At the ωB97M-V/SMD//B3LYP-D4 with no outer waters level, [Ga(NH$_2$OH)(OH)(H$_2$O)$_4$]²⁺(aq) (octahedral, singlet, ligand bound by 1 O on N, protonated at amine N; ligand, in any protonation state: hydroxylamine) shows a Wiberg bond order from Ga to the ligand's O on N of 0.50, a WBO(Ga–OH) of 0.62, a minimum gallium–water Wiberg bond index of 0.35 and a highest WBI among the Ga–H2O bonds of 0.36.